* cubic CdS (100) with a SnO (001) overlayer: r²SCAN+rVV10 work of separation W_sep 0.293 J m-2, shortest interatomic distance across the interface 3.09 Å, interfacial dipole energy -0.808 eV